* chalcopyrite AGS (I4̄2d, #122), (101) face: r2SCAN+rVV10 surface energy 0.61 J/m2
* copper zinc indium sulfide Cu₂ZnIn₂S₅ (C222, #21), (111) face: r2SCAN+rVV10 (remark: may be polar) surface energy 0.74 J/m2
* L12 Mn₃Sb, (110) face: DFT-r2SCAN surface energy 1.08 J/m2
* copper zirconium telluride Cu₂ZrTe₃ (C2/m, #12), (401̄) face: DFT-PBEsol surface energy 0.29 J/m2
* La₃NTe₃ (Pnma, #62), (101) face: DFT-r2SCAN surface energy 0.35 J/m2
* AgCuVO4 (Pnma), (010) surface: DFT-r2SCAN surface energy 0.54 J/m2
* olivine-type Mg₂GeS₄, (121) face: r2SCAN+rVV10 surface energy 0.66 J/m2
* yttrium gallium oxide Y₅Ga₂O₂ (Imma, #74), (011) face: DFT-r2SCAN surface energy 1.05 J/m2
* Ca3PdSi3 (Cmcm), (041) surface: DFT-r2SCAN surface energy 0.97 J/m2
* calcium zinc telluride Ca₃ZnTe₄ (P4̄3m, #215), (210) face: r2SCAN+rVV10 (remark: perhaps lowered by a distortion) surface energy 0.48 J/m2
* Cu₂SrGeSe₄ (Ama2, #40), (010) face: DFT-r2SCAN surface energy 0.48 J/m2
* hexagonal close-packed titanium, (101̄2) face: DFT-r2SCAN surface energy 2.18 J/m2 [measured: Ti (P63/mmc): mean surface energy = 1.7 J/m²]
* CePd5Ag2 (I4/mmm), (001) surface: r2SCAN+rVV10 surface energy 1.52 J/m2
* Ce2Zr2O7 (Fd-3m), (111) surface: DFT-r2SCAN (remark: may be polar) surface energy 1.18 J/m2
* CuAu-type GaInAs₂, (110) face: DFT-r2SCAN surface energy 0.77 J/m2
* In₂AsP (I4̄2d, #122), (102) face: r2SCAN+rVV10 surface energy 0.77 J/m2
* titanium tantalum carbide Ti₄TaC₄ (C2/m, #12), (201) face: DFT-r2SCAN surface energy 2.41 J/m2
* TaGe2 (P6222), (11-21) surface: DFT-r2SCAN surface energy 1.47 J/m2
* Sm3CuGeS7 (P63), (10-12) surface: DFT-r2SCAN surface energy 0.77 J/m2
* barium yttrium oxide BaY₂O₂ (I4/mmm, #139), (107) face: r2SCAN+rVV10 surface energy 0.81 J/m2
* YMg₂In₃ intermetallic (Cmmm, #65), (151) face: DFT-r2SCAN surface energy 0.87 J/m2
* Dy₂Cr₂Fe₁₂Al₃ intermetallic (R3̄m, #166), (0001) face: DFT-r2SCAN surface energy 1.75 J/m2
* YRhSi (Pnma), (101) surface: DFT-r2SCAN surface energy 1.25 J/m2
* zirconium tin oxide Zr₃SnO₈ (P1, #1), (1̄11) face: DFT-r2SCAN surface energy 1.29 J/m2
* NiIr3Si2 (P21/m), (100) surface, no spin: DFT-r2SCAN surface energy 2.16 J/m2
* ErZnAl intermetallic (P6₃/mmc, #194), (0001) face: DFT-r2SCAN surface energy 1.39 J/m2
* Na₇Cd₅ intermetallic (C2/m, #12), (312̄) face: r2SCAN+rVV10 surface energy 0.45 J/m2
* Pd2NbAl (Fm-3m), (331) surface: DFT-r2SCAN surface energy 1.75 J/m2
* Cu₂TeSe₃ (Cc, #9), (021) face: DFT-r2SCAN surface energy 0.17 J/m2
* gadolinium oxytelluride (I4/mmm, #139), (103) face: DFT-r2SCAN surface energy 0.78 J/m2
* Y₅Ag₂Bi intermetallic (I4/mcm, #140), (001) face: DFT-r2SCAN surface energy 0.90 J/m2
* Rb2InAlF6 (Fm-3m), (111) surface: DFT-r2SCAN (remark: may be polar) surface energy 0.46 J/m2